Computed values

According to r²SCAN, Ni6SbTe2 [I4mm] (remark: doubtful: it includes the strain energy of another functional's geometry) has a formation energy per atom of -0.14 eV per atom. According to PET-OMAD-S (machine-learned potential), InGa3Tl2P6 [P-4m2] has a formation energy per atom of -0.13 eV per atom. According to SevenNet-0 (machine-learned potential), CsSbO2 [C2/c] has a formation energy per atom of -1.55 eV per atom. At the revPBE level, GaAlNSb [Pmm2] (remark: doubtful: it includes the strain energy of another functional's geometry) shows a formation energy per atom of -0.04 eV per atom. At the PBEsol level, MoMn5Ir2 [Amm2] shows a formation energy per atom of -0.13 eV per atom. At the PBE level, pyrochlore Cd2Ta2O7 (remark: doubtful: it includes the strain energy of another functional's geometry) shows a formation energy per atom of -2.33 eV per atom. At the PBEsol level, Ag6GaSn [Pmm2] shows a formation energy per atom of -0.04 eV per atom. According to MACE-MPA-0 (machine-learned potential), ordered GaP0.25As0.75 [I-42m] has a formation energy per atom of -0.38 eV per atom. According to r²SCAN, TaNbSe5 [P2/m] has a formation energy per atom of -0.50 eV per atom. At the PBEsol level, La3ScO6 [P3m1] (remark: doubtful: it includes the strain energy of another functional's geometry) shows a formation energy per atom of -3.38 eV per atom. According to PBEsol, Na2PdAs2 [Cmcm] has a formation energy per atom of -0.41 eV per atom. At the PBE+D3(BJ) level, In3Al3As3Bi2Sb [Cm] (remark: doubtful: it includes the strain energy of another functional's geometry) shows a formation energy per atom of -0.02 eV per atom. At the LDA level, ZnSiO3 [Ibam] (initially C2/c) shows a formation energy per atom of -2.44 eV per atom. When ZnSiO3 (phase not stated) is measured, the formation enthalpy is -1262 kJ/mol, or -2.616 eV/atom. At the PBEsol level, HfTa2Nb2N5 [R3m] (remark: doubtful: it includes the strain energy of another functional's geometry) shows a formation energy per atom of -1.31 eV per atom. According to WC, Ni3Cu3Sn2 [Pm] (remark: doubtful: it includes the strain energy of another functional's geometry) has a formation energy per atom of -0.12 eV per atom. At the r2SCAN+rVV10 level, CaNi5 [P6/mmm] (remark: doubtful: it includes the strain energy of another functional's geometry) shows a formation energy per atom of -0.07 eV per atom. At the PET-OMat-S (machine-learned potential) level, ordered Ni2Si0.5Ge0.5 [P-6m2] shows a formation energy per atom of -0.38 eV per atom. According to r²SCAN, ScPb2TaO6 [Amm2] (remark: doubtful: it includes the strain energy of another functional's geometry) has a formation energy per atom of -2.64 eV per atom. At the PBEsol level, Li4Ti2SiGeO10 [P-4m2] shows a formation energy per atom of -2.62 eV per atom. At the PBE level, RuCoAl2 [P4/mmm] shows a formation energy per atom of -0.62 eV per atom. At the PBE level, Li4AgInSn2 [R-3m] shows a formation energy per atom of -0.32 eV per atom. At the rSCAN level, InGaSc2N4 [P3m1] (ordered P3m1 structure with 30% unlike-atom pairs) (remark: doubtful: it includes the strain energy of another functional's geometry) shows a formation energy per atom of -1.11 eV per atom. According to PBEsol, La2InPbSi2 [Imm2] has a formation energy per atom of -0.44 eV per atom. According to PBEsol, ScAuGa [P63mc] (remark: doubtful: it includes the strain energy of another functional's geometry) has a formation energy per atom of -0.78 eV per atom.